Calculated properties

LAK on r²SCAN geometries gives a Zn atom (bonded to 4 O at 1.93 to 2.02 Å) in a-GaZnO (Ga:Zn = 1:2) (defect-free, melt-quenched sample 7) (remark: such values missed their lab check; a learned potential made the glass) an electric quadrupole interaction constant C_Q(⁶⁷Zn) of -14.4 MHz.
PBEsol + Kubo-Greenwood gives randomly distributed Al vacancies in LaAl₂ (Fd-3m, #227) (5.9 defects per 100 lattice sites, i.e. 9% of the Al sublattice, static lattice, directionally averaged) a residual electrical resistivity of 96.4 μΩ-cm and a concentration-normalised residual resistivity of the defects of 16 μΩ cm per % of sites.
HSE06 predicts that the magnesium–gallium complex (Mg_Ga–Gaᵢ) in β-Ga₂O₃ (C2/m, #12) (q = +1, S = 1/2, 6-fold coordinated Ga site with a mean O–Ga distance of 2.00 Å, approximate C1 symmetry) (remark: this charge is never the stable one) has a total net spin on gallium atoms of 0.51 electrons, a total net spin on magnesium atoms of 0.00 electrons and a total net spin on oxygen atoms of 0.49 electrons.
r²SCAN on HSE06 geometries predicts that the titanium–fluorine complex (Ti_Zr–Fᵢ) in baddeleyite (ZrO₂) (charge -2, spin 1/2, about C1 symmetry, nucleus: Ti with 7 O at 1.97 to 2.44 Å, part of the defect and with the most spin) has a Voronoi atomic spin population ρ of 0.869 electrons.
binary-encounter-Bethe (BEB) theory on G0W0 levels//ωB97X-D3(BJ) gives gaseous TeF3 (name: tellurium trifluoride) (remark: not checked against measurements) an electron energy at which the ionization cross section peaks of 100 eV.
r2SCAN predicts that a Zn atom (bonded to 4 O; 2.94 Å from the defect) at interstitial H (charge -1; as H on metal; nearest metals In at 1.8 Å, In at 2.7 Å, Zn at 2.9 Å, In at 2.9 Å and Zn at 3.5 Å) in amorphous In-Zn oxide (In:Zn = 1:1) (remark: such values missed their lab check; a learned potential made the glass; the structure isn't a minimum in HSE06; usually not the lowest form at this charge) has an electric quadrupole interaction constant C_Q(⁶⁷Zn) of 23.9 MHz and a quadrupole asymmetry parameter η of 0.63.
optB88-vdW on rev-vdW-DF2 geometries predicts that an ordered monolayer of the sulfonic acid C4H10O3S (R-SO3H → RSO3* + H*, R = butyl, H* on a surface anion) on bare tetragonal SrTiO3(001), SrO-ended (2.2 molecules per nm², 2 per cell) (remark: this kind of calculation missed its lab check; such changes were mostly too negative) has a Φ_coated − Φ_uncoated (step in E_vac at zero band bending) of 1.17 eV.
r²SCAN+rVV10 gives a surface O atom (bonded to 2 Hf, and to Al of the adsorbate; 0.6 Å below the adsorbate-free surface's top heavy atom) beside the adsorbed product of the step O-H* + AlCl3 → O-AlCl2* + HCl on (001)-oriented monoclinic HfO₂ after surface hydroxylation (7.6 × 10¹⁴ OH/cm² in bridging sites) (coverage 0.95 × 10¹⁴ cm⁻²) (remark: the product may have lower forms) a shortest O-Hf bond distance of 2.08 Å, a longest O–Hf bond length of 2.19 Å and a surface–adsorbate O–Al bond length of 1.80 Å.